Computed values

Formula, Symmetry, Case, Theory, Remark, Result
TiMoN2, P63/mmc, +2% biaxial strain parallel to (0001), LDA, -, theoretical energy gap 0.00 eV
AuCuPb4Sn4, C2, +1% biaxial strain parallel to (001), PBE, -, V/N 27.7 Å³ per atom
In2Ga4AlAs7, Imm2, -, PET-OMat-S+D3(BJ) (machine-learned potential), without LO-TO splitting, top zone-centre optical mode 368 cm-1
Pt2Se3Te, P-3m1, "(0001)-plane biaxial strain: +2%, cell clamped out of plane", r2SCAN+D3(BJ), -, average nearest-neighbour interatomic distance 2.586 Å; d_min(Pt–first shell) 2.558 Å; maximum first-shell bond length around platinum 2.667 Å